Simulation summary

amorphous Al2SiO5, reaction Al-O + HBr → Al-Br + H-O of one molecule with one Al-O bond, at one 1.91 Å bond picked as typical, with the attacked Al bonded to 6 O, and the leaving O to 3 Al at angles of 95° and 164° to the bond by r²SCAN+rVV10 (remark: a learned potential made the glass; other bonds change too; the molecule falls apart with no barrier) -> change in zero-point energy on reaction (from the free molecule and the empty glass) 0.19 eV
Al3O3N (amorphous), reaction Al-N + HCl → Al-Cl + H-N of one molecule with one Al-N bond, at a representative 1.84 Å Al–N bond, with the attacked Al coordinated by 1 O and 3 N, and the leaving N by 4 Al at 102°, 107° and 118° to that bond by r²SCAN+rVV10 (remark: a learned potential made the glass; other bonds change too; the molecule falls apart with no barrier; the attacked bond doesn't fully break; includes a lasting rearrangement of the glass) -> change in zero-point energy on reaction (from the free molecule and the empty glass) 0.19 eV
OH/H-terminated AlN(10-10) (one OH per surface Al, one H per surface N), etch step *Al + *NH2 + HCl(g) → *Al-Cl + NH3(g) (HCl turning NH2 into NH3; once the site has reacted with 1 HCl), simulation cell of 0.93 nm² by r²SCAN+rVV10 (remark: includes the relief of any strain from the step before; other bonds change too; the surface is metastable, as it has a lower form) -> change in zero-point energy from isolated reactants to isolated products 0.02 eV
Zn2SiO4 (amorphous), reaction Zn-O + HCl → Zn-Cl + H-O of one molecule with one Zn-O bond, reacting bond 1.92 Å long, chosen for low transition-state and product energies, attacked atom Zn bonded to 4 O, leaving atom O bonded to 1 Si and 2 Zn, angles 94° and 153° to the bond by r²SCAN+rVV10 (remark: a learned potential made the glass; other bonds change too; the molecule splits at another bond first; the attacked bond doesn't fully break; counted from a lower form of the glass) -> change in zero-point energy on reaction (from the free molecule and the empty glass) 0.16 eV
Si0.5Ge0.5(100)(2×1) with two F per dimer (one on each atom), etch step (*Ge)(*Si)(*SiF)GeF + F2(g) → (*Si)(*SiF)GeF2 + *GeF (F2 breaking the Ge-Ge back bond), Ge with F at 1.75 Å, Si at 2.40 and 2.47 Å and Ge at 2.43 Å in the initial state, 2.43 Å bond ruptured, 1.22 nm² per cell by r²SCAN+rVV10 (remark: one random arrangement of the alloy) -> ΔE_ZPE for forming the product from the separated reactants 0.05 eV
slab of Si(111) whose top-layer atoms are each capped with one H, etch step (*Si)3SiI + I2(g) → (*Si)2SiI2 + *SiI (I2 breaking the Si-Si back bond), simulation cell of 1.15 nm² by r²SCAN+rVV10 (remark: a ligand bridges two atoms, which the equation doesn't show; other bonds change too) -> ΔE_ZPE for forming the product from the separated reactants 0.00 eV
(110) surface of ZnF2 with one extra ZnF2 unit, ligand transfer F* + BCl3 → Cl* + BFCl2, which hands Cl to the added Zn atom (originally bonded to 5 F), surface area of 1.65 nm² per cell by r²SCAN+rVV10 (remark: the product has a lower form) -> change in zero-point energy from the separated reactants to the separated products 0.01 eV
hydroxylated anatase TiO2(001), with 4.7 terminal OH per nm², reaction O-H* + O-Ti(NEtMe)3* → (O)2Ti(NEtMe)2* + HNEtMe (later ligand exchange; following O-H* + Ti(NEtMe)4 → O-Ti(NEtMe)3* + HNEtMe; the grafted Ti is bonded to one O of the surface), 1.28 nm² cell by r²SCAN+rVV10 (remark: may be largely strain; the starting surface has a lower form) -> zero-point vibrational contribution to the energy of reaction to the separated products 0.00 eV
hydroxylated rutile SnO2(110) with terminal OH at 4.7 nm⁻² and bridging OH at 4.7 nm⁻², reaction O-Sn(iPr)(NMe2)2* + H2O → O-Sn(iPr)(NMe2)(OH)* + HNMe2 (co-reactant's ligand exchange; following O-H* + Sn(iPr)(NMe2)3 → O-Sn(iPr)(NMe2)2* + HNMe2; the grafted Sn is bonded to one O of the surface), A = 1.29 nm² per surface cell by r²SCAN+rVV10 (remark: other bonds change too; sensitive to the slab's thickness) -> zero-point correction to ΔE_rxn, from the separated reactants to the separated products 0.09 eV
ZrO2 (amorphous), reaction Zr-O + HBr → Zr-Br + H-O of one molecule with one Zr-O bond, at one representative 2.38 Å Zr–O bond, attacked Zr coordinated by 6 O, leaving O by 4 Zr at 86°, 92° and 92° to that bond by r²SCAN+rVV10 (remark: a learned potential made the glass; other bonds change too; the molecule falls apart with no barrier) -> change in zero-point energy on reaction (from the free molecule and the empty glass) 0.19 eV
Ni(111) with 1.2×10¹⁴ Br/cm² on its terrace, etch step *NiBr + *Br → NiBr2(g) (the Ni is an adatom, and takes Br from the terrace), surface area of 0.83 nm² per cell by r²SCAN+rVV10 (remark: the open-shell product is less sure) -> ΔZPE for the step to the separated products -0.02 eV
pristine Cu(111) surface, reaction Ti(NMe2)3* → Ti(NMe2)2* + NMe2* (further dissociation; following Ti(NMe2)4 → Ti(NMe2)3* + NMe2*; the grafted Ti is bonded to three Cu of the surface), A = 0.88 nm² per surface cell by r²SCAN+rVV10 -> zero-point vibrational contribution to the energy of reaction -0.01 eV
Re(0001) with 3.8×10¹⁴ Cl/cm² on its terrace, etch step *ReCl2 + *Cl → ReCl3(g) (the Re is an adatom, and takes Cl from the terrace), surface area of 1.05 nm² per cell by r²SCAN+rVV10 (remark: the open-shell product is less sure) -> ΔZPE for the step to the separated products -0.04 eV
Ru(10-10) with 1.1 Cl per nm² on its terrace, etch step *RuCl3 + *Cl → RuCl4(g) (the Ru is an adatom, and takes Cl from the terrace), 0.92 nm² cell by r²SCAN+rVV10 (remark: a structure isn't fully relaxed; r2SCAN+rVV10's magnetism here may be an artefact; the open-shell product is less sure) -> ΔZPE for the step to the separated products -0.02 eV
Ge(111) whose top-layer Ge atoms each carry one H, etch step (*Ge)2GeI2 → the surface without it + GeI2(g) (GeI2 leaving; once the site has reacted with 1 HI), surface area of 1.25 nm² per cell by r²SCAN+rVV10 -> ΔZPE for the step to the separated products -0.06 eV